Calculated properties

[r²SCAN+rVV10] surface-hydroxylated m-HfO₂(-111) (2.3 OH_t and 2.3 OH_br per nm²), Cl atom (bonded to In, and to Hf of the surface; one of 2 alike) of intact adsorbed InCl3, surface coverage 0.76 nm⁻²: Cl–In bond length = 2.47 Å, r(Cl_ads–Hf_surf) = 2.71 Å, height above the topmost non-hydrogen atom of the adsorbate-free surface = 0.9 Å